First-principles data

Cd1 Cu2 Ge1 Se3 Te1 (Cm) was studied in HSE06, where its calculated band gap Eg equals 0.77 eV.
Within r²SCAN, Fe1 O3 Sb1 (Pnma) (remark: not the ground state) is found to have a calculated band gap Eg of 0.00 eV.
CuCd₂GaS₄ (copper cadmium gallium sulfide) (I4̄2m) (-0.5% uniaxial strain along [001]) was studied in HSE06, where its calculated band gap Eg equals 1.93 eV.
Zr₂InN MAX phase (+1% uniaxial strain along [0001]) was studied in HISS, where its calculated band gap Eg equals 0.00 eV.
Al2 As5 B1 Ga2 (R3m) was studied in r2SCAN0, where its calculated band gap Eg equals 1.71 eV.
F6 N1 Pd1 S2 (Cmmm) was studied in HSE06+D3(BJ), where its calculated band gap Eg equals 0.00 eV.
Within LDA, S2 Se2 V1 W1 (P3̄m1) is found to have a calculated band gap Eg of 0.00 eV.
Within r²SCAN, Be1 Cd3 S1 Te3 (R3m) is found to have a calculated band gap Eg of 1.46 eV.
Within SCAN, BaCa2Al (Cmcm) (on the lattice of BaCa2Sn) is found to have a calculated band gap Eg of 0.00 eV.
Zr₃Au₂In intermetallic (P4/mmm) (+1% uniaxial strain along [001]) was studied in LDA, where its calculated band gap Eg equals 0.00 eV.
LaPtPb₂Si (lanthanum platinum lead silicide) (I4mm) (+2.4% uniaxial strain along [110], other dimensions held) was studied in r²SCAN, where its calculated band gap Eg equals 0.00 eV.
Within OFR2, LaHgPb intermetallic (P6₃mc) (on the lattice of EuHgPb) is found to have a calculated band gap Eg of 0.00 eV.
Ni₂S (nickel sulfide) (Cmcm) was studied in HSE06, where its calculated band gap Eg equals 0.00 eV.
Within PBEsol+DMFT, RhCo₃Ni₂Ga₆ intermetallic (I4/mmm) (-1.5% biaxial strain in the (110) plane) is found to have a calculated band gap Eg of 0.00 eV.
Within rSCAN, SrPbCu₄O₆ (strontium lead copper oxide) (C2/m) is found to have a calculated band gap Eg of 0.00 eV.
Within HISS, GaAl4N2As3 (I-4m2) (at 6 GPa) is found to have a calculated band gap Eg of 0.36 eV.